Calculated properties

When a sheet of SnAsTe3 is calculated with HISS, the electronic density of states near the Fermi level (within about 0.4 eV) is 0.341 states/eV per atom.
When Br substituting for Se (site 3 of 4) in Pt5Se8Te2 (#164) (1 in 24) is calculated with HSE06+D3(BJ), the electronic density of states near the Fermi level (within about 0.4 eV) is 0.225 states/eV per atom.
We ran PBEsol on Sb substituting for Al in Co2AlSi2 (#164) (1 in 6) and found that its electronic density of states near the Fermi level (within about 0.4 eV) is 0.281 states/eV per atom.
We ran r²SCAN on Zn substituting for Al in Ag2CuAl (#99) (1 in 8) and found that its electronic density of states near the Fermi level (within about 0.4 eV) is 0.253 states/eV per atom.